Computed values

* amorphous Ga-Zn oxide (Ga:Zn = 1:2), Ga atom (with a share of the trapped electrons; neighbours O at 1.88, 1.94, 1.96 and 2.11 Å; nearest metal Ga at 2.56 Å; 1.87 Å from the defect) at an O vacancy holding one H (charge -1; as H on metal; the missing O was bonded to 3 Ga; nearest metals Ga at 1.5 Å, Ga at 1.9 Å, Ga at 2.0 Å, Zn at 2.5 Å and Zn at 3.4 Å): r2SCAN (remark: not checked against measurements; a learned potential made the glass; it may ionize in a larger cell; metals trap two of the electrons, and in HSE06 such forms are almost never as stable as charge +1; without the cell's charged background, about 0.2 eV higher per unit of positive charge; with the core hole its sign may differ) initial-state Ga 1s core-level binding energy shift relative to the Ga average in the defect-free film -0.35 eV, Ga 1s binding energy shift in the initial-state approximation, relative to the same atom without the defect -0.31 eV
* amorphous In-Ga oxide (In:Ga = 1:2), Ga atom (bonded to 4 O; 2.37 Å from the defect) at interstitial H (charge -1; as a hydroxyl; nearest metals Ga at 2.4 Å, Ga at 2.5 Å, Ga at 2.5 Å, In at 2.9 Å and Ga at 3.2 Å): r2SCAN (remark: not checked against measurements; a learned potential made the glass; metals trap two of the electrons, and in HSE06 such forms are almost never as stable as charge +1; without the cell's charged background, about 0.2 eV higher per unit of positive charge; with the core hole its sign may differ) initial-state Ga 1s core-level binding energy shift relative to the Ga average in the defect-free film -0.12 eV, Ga 1s binding energy shift in the initial-state approximation, relative to the same atom without the defect -0.12 eV
* Ga2O3 in the amorphous phase, Ga atom (bonded to 4 O; 3.08 Å from the defect) at interstitial H (charge -1; as H on metal; nearest metals Ga at 1.6 Å, Ga at 2.0 Å, Ga at 3.1 Å, Ga at 3.6 Å and Ga at 3.6 Å): r2SCAN (remark: not checked against measurements; a learned potential made the glass; usually not the lowest form at this charge; without the cell's charged background, about 0.2 eV higher per unit of positive charge; with the core hole its sign may differ) initial-state Ga 1s core-level binding energy shift relative to the Ga average in the defect-free film -0.08 eV, Ga 1s binding energy shift in the initial-state approximation, relative to the same atom without the defect 0.02 eV
* amorphous In-Ga-O with In:Ga = 1:5, Ga atom (bonded to 4 O; 3.84 Å from the defect) at interstitial H (charge +1; as a hydroxyl; nearest metals Ga at 2.4 Å, In at 2.6 Å, Ga at 2.7 Å, Ga at 2.9 Å and Ga at 3.0 Å): r2SCAN (remark: not checked against measurements; a learned potential made the glass; without the cell's charged background, about 0.2 eV higher per unit of positive charge; with the core hole its sign may differ) initial-state Ga 1s core-level binding energy shift relative to the Ga average in the defect-free film -0.24 eV, Ga 1s binding energy shift in the initial-state approximation, relative to the same atom without the defect -0.01 eV
* amorphous In-Ga-O with In:Ga = 2:1, Ga atom (bonded to 4 O; 3.91 Å from the defect) at interstitial H (charge -1; as H on metal; nearest metals In at 1.8 Å, In at 2.0 Å, In at 2.1 Å, Ga at 3.2 Å and In at 3.5 Å): r2SCAN (remark: not checked against measurements; a learned potential made the glass; usually not the lowest form at this charge; without the cell's charged background, about 0.2 eV higher per unit of positive charge; with the core hole its sign may differ) initial-state Ga 1s core-level binding energy shift relative to the Ga average in the defect-free film 0.08 eV, Ga 1s binding energy shift in the initial-state approximation, relative to the same atom without the defect 0.05 eV
* amorphous Ga-Zn oxide (Ga:Zn = 2:1), Ga atom (neighbours O at 1.83, 1.83 and 1.86 Å; H at 1.63 Å; nearest metal Zn at 3.07 Å; 1.63 Å from the defect) at interstitial H (charge -1; as H on metal; nearest metals Ga at 1.6 Å, Zn at 1.8 Å, Ga at 3.0 Å, Ga at 3.1 Å and Ga at 3.2 Å): r2SCAN (remark: not checked against measurements; a learned potential made the glass; usually not the lowest form at this charge; includes a lasting rearrangement of the glass; without the cell's charged background, about 0.2 eV higher per unit of positive charge; with the core hole its sign may differ) initial-state Ga 1s core-level binding energy shift relative to the Ga average in the defect-free film 0.27 eV, Ga 1s binding energy shift in the initial-state approximation, relative to the same atom without the defect 0.18 eV
* amorphous Ga-Zn oxide (Ga:Zn = 5:1), Ga atom (with a share of the trapped electrons; neighbours O at 1.90, 1.91 and 1.91 Å; nearest metal Ga at 2.47 Å; 1.51 Å from the defect) at an O vacancy with one H 2.8 Å away (charge -1; as H on metal; the missing O was bonded to 3 Ga; the metals nearest to the vacant site are Ga at 1.5 Å, Ga at 1.6 Å, Ga at 2.3 Å, Ga at 2.9 Å and Ga at 3.1 Å): r2SCAN (remark: not checked against measurements; a learned potential made the glass; metals trap two of the electrons; without the cell's charged background, about 0.2 eV higher per unit of positive charge; with the core hole its sign may differ) initial-state Ga 1s core-level binding energy shift relative to the Ga average in the defect-free film -0.35 eV, Ga 1s binding energy shift in the initial-state approximation, relative to the same atom without the defect -0.19 eV
* amorphous Ga-Zn-O with Ga:Zn = 1:1, Ga atom (bonded to 4 O; 3.97 Å from the defect) at interstitial H (charge -1; as H on metal; nearest metals Zn at 1.6 Å, Zn at 1.8 Å, Ga at 2.8 Å, Zn at 2.9 Å and Zn at 2.9 Å): r2SCAN (remark: not checked against measurements; a learned potential made the glass; usually not the lowest form at this charge; without the cell's charged background, about 0.2 eV higher per unit of positive charge; with the core hole its sign may differ) initial-state Ga 1s core-level binding energy shift relative to the Ga average in the defect-free film -0.27 eV, Ga 1s binding energy shift in the initial-state approximation, relative to the same atom without the defect -0.19 eV
* a-In–Ga–Zn–O with cation ratio In:Ga:Zn = 1:4:1, Ga atom (bonded to 4 O; 2.64 Å from the defect) at an O vacancy holding two H (charge 0; as two H on metals; the missing O was bonded to 1 In, 1 Ga and 1 Zn; nearest metals Ga at 1.7 Å, Zn at 2.1 Å, In at 2.3 Å, Ga at 3.3 Å and Ga at 3.7 Å): r2SCAN (remark: not checked against measurements; a learned potential made the glass; with the core hole its sign may differ) initial-state Ga 1s core-level binding energy shift relative to the Ga average in the defect-free film 0.02 eV, Ga 1s binding energy shift in the initial-state approximation, relative to the same atom without the defect 0.16 eV